Simulation summary

crystal  system  method  remark  isotropic ²⁷Al HFCC [MHz]  b(²⁷Al) = (A∥ − A_iso)/2 [MHz]
corundum (Al2O3)  indium replacing aluminum (InAl), charge -1, spin 1/2, about C3 symmetry, nucleus: Al with 6 O at 1.85 to 1.99 Å, 4.84 Å from the atom with the most spin, mean of 3 alike  PBEsol on HSE06 geometries  this charge is never the stable one; the isotropic part lacks core polarization  18.1  0.29